Simulation summary

Within DD-PBE0 on HSE06 geometries, Cl$_\text{O}$-Ca$_\text{Zr}$ in m-zirconium(IV) oxide (charge 0, spin 1/2, on the O site with 3 Zr at a mean 2.09 Å, about C1 symmetry, nucleus: Ca with 6 O at 2.17 to 2.44 Å and 1 Cl at 2.59 Å, part of the defect, 2.31 Å from the atom with the most spin) (remark: this charge is never the stable one; the isotropic part lacks core polarization) is found to have a ⁴³Ca Fermi contact coupling of 2.62 MHz and an anisotropic ⁴³Ca hyperfine constant b (A∥ = a + 2b) of -0.36 MHz. In$_\text{Ga}$-Ca$_\text{Ga}$ in beta-gallium sesquioxide (charge 0, spin 1/2, on the Ga site with 6 O at a mean 2.00 Å and the Ga site with 6 O at a mean 2.00 Å, about C1 symmetry, nucleus: Ca with 6 O at 2.14 to 2.32 Å, part of the defect, 2.32 Å from the atom with the most spin) was studied in DD-PBE0 on HSE06 geometries (remark: the isotropic part lacks core polarization), where its ⁴³Ca Fermi contact coupling equals 2.17 MHz and its anisotropic ⁴³Ca hyperfine constant b (A∥ = a + 2b) equals -0.44 MHz. Li$_\text{Al}$-Ca$_\text{Al}$ in wurtzite aluminium nitride (charge -2, spin 1/2, about Cs symmetry, nucleus: Ca with 5 N at 2.16 to 2.78 Å, part of the defect, 2.16 Å from the atom with the most spin) was studied in DD-PBE0 on HSE06 geometries (remark: the isotropic part lacks core polarization), where its ⁴³Ca Fermi contact coupling equals -21.8 MHz and its anisotropic ⁴³Ca hyperfine constant b (A∥ = a + 2b) equals -7.28 MHz.